Calculated properties

Ru2IrCo2 [Cm] was studied in GAM, where its N(E) within ~0.4 eV of EF equals 1.301 states/eV per atom, its spin polarization P close to the Fermi level equals -18.58 % and its maximum spin magnetic moment on a single atom equals 1.812 μ_B. Within HSE06 hybrid DFT, a Cu substitutional on Pt in orthorhombic platinum monosilicide [Pnma] (1 in every 16 substituted) is found to have a N(E) within ~0.4 eV of EF of 0.209 states/eV per atom. Ni6In2SnSb [P2] was studied in rev-vdW-DF2, where its N(E) within ~0.4 eV of EF equals 0.614 states/eV per atom. Within rev-vdW-DF2, the Mg-Au-Ga compound Mg2AuGa2 [C2/m] is found to have a N(E) within ~0.4 eV of EF of 0.300 states/eV per atom. Within r2SCAN+SOC, a Ti substitutional on Cu in B2 PdCu [Pm-3m] (1 in every 16 substituted) is found to have a N(E) within ~0.4 eV of EF of 0.451 states/eV per atom. Within DFT (PBEsol), a neutral Ni vacancy defect (next to 3 Ge, 5 Ni, 3 Ru and 3 Si) in Ru2Ni5Ge2Si2 [P3m1] (calculated in a cell of 33 atoms) is found to have a N(E) within ~0.4 eV of EF of 0.628 states/eV per atom. Y2Ir3PtSi4 [C222] was studied in r2SCAN meta-GGA, where its N(E) within ~0.4 eV of EF equals 0.411 states/eV per atom. the scandium ruthenium nitride Sc7RuN8 [P4/mmm] (distant dopant pair) was studied in r2SCAN meta-GGA, where its N(E) within ~0.4 eV of EF equals 0.172 states/eV per atom, its spin polarization P close to the Fermi level equals -59.27 %, its net spin magnetic moment per cell equals 1.984 μ_B, its maximum spin magnetic moment on a single atom equals 0.692 μ_B and its energy of the pair relative to the two isolated defects equals 0.314 eV. A P substitutional on C (site 1 of 3) in Zr8C5N3 [R-3m] (with 20% phosphorus) was studied in DFT (PBEsol), where its N(E) within ~0.4 eV of EF equals 0.272 states/eV per atom. Within rVV10, VSb2Se4 [C2/m] (remark: doubtful: it relaxed to a cell whose proportions differ from the given one's by over 8%) is found to have a N(E) within ~0.4 eV of EF of 0.473 states/eV per atom, a spin polarization P close to the Fermi level of 66.22 % and a maximum spin magnetic moment on a single atom of 2.492 μ_B. A neutral Ga vacancy defect in scandium gallium oxide Sc3GaO [P63/mmc] (calculated in a cell of 30 atoms) was studied in optB88-vdW, where its N(E) within ~0.4 eV of EF equals 0.973 states/eV per atom. Within r2SCAN+rVV10, the Ru-Rh-Co compound RuRhCo [I4mm] is found to have a N(E) within ~0.4 eV of EF of 1.144 states/eV per atom, a spin polarization P close to the Fermi level of -8.51 % and a maximum spin magnetic moment on a single atom of 1.948 μ_B. A neutral Ag vacancy defect (site 4 of 5) in Ag-In-Al compound Ag12InAl3 [P4/mmm] (calculated in a cell of 32 atoms) was studied in HSE06 hybrid DFT, where its N(E) within ~0.4 eV of EF equals 0.282 states/eV per atom. Within DFT (PBEsol), neutral antisite Ni on the Ru sublattice in Ru-Ir-Ni compound Ru2Ir9Ni [P4/mmm] (calculated in a cell of 48 atoms) is found to have a N(E) within ~0.4 eV of EF of 1.029 states/eV per atom. A neutral Ga vacancy defect in zinc gallium oxide Zn3GaO4 [I-42m] (calculated in a cell of 32 atoms) was studied in DFT (PBEsol), where its N(E) within ~0.4 eV of EF equals 0.049 states/eV per atom. An Ag substitutional on Co (next to 8 Fe and 4 Pt) in Fe-Co-Pt-Ni compound Fe6Co3Pt4Ni3 [Cmmm] (1 in every 6 substituted) was studied in HSE06 hybrid DFT (remark: doubtful: the cells may be in different spin or electronic states, so their differences needn't come from the stated change), where its N(E) within ~0.4 eV of EF equals 0.281 states/eV per atom, its spin polarization P close to the Fermi level equals -42.85 % and its net spin magnetic moment per cell equals 57.34 μ_B. Within HSEsol, a neutral Si vacancy defect (site 3 of 5) in W4MoGe5Si5 [Cm] (calculated in a cell of 30 atoms) is found to have a N(E) within ~0.4 eV of EF of 0.285 states/eV per atom. Within TASK, Li substituting for Ge in Ti5Ge3 [P63/mcm] (8.33% Li) is found to have a N(E) within ~0.4 eV of EF of 0.631 states/eV per atom. Within r2SCAN meta-GGA, a Ni substitutional on Co in Ru-Co-Rh-Al compound Ru3CoRh2Al6 [Cmmm] (1 in every 4 substituted) is found to have a N(E) within ~0.4 eV of EF of 0.424 states/eV per atom. Neutral antisite Yb on the Ni sublattice in C15 YbNi2 (calculated in a cell of 24 atoms) was studied in r2SCAN meta-GGA, where its N(E) within ~0.4 eV of EF equals 0.659 states/eV per atom. A Ga substitutional on Al (site 3 of 4) in Ti-Ni-Al compound TiNi2Al5 [P2/m] (1 in every 20 substituted) was studied in HSE06 hybrid DFT, where its N(E) within ~0.4 eV of EF equals 0.416 states/eV per atom. Within DFT (PBEsol), a neutral Ga vacancy defect (5-fold site) in barium gold gallium germanide Ba2AuGa3Ge4 [P-4m2] (calculated in a cell of 30 atoms) is found to have a N(E) within ~0.4 eV of EF of 0.372 states/eV per atom. Within r2SCAN+SOC, Si7C4Ge3 [P1] is found to have a N(E) within ~0.4 eV of EF of 0.085 states/eV per atom. the Sr-Pt-Zn-Al compound Sr2Pt4Zn3Al [P-4m2] was studied in AM05, where its N(E) within ~0.4 eV of EF equals 0.348 states/eV per atom.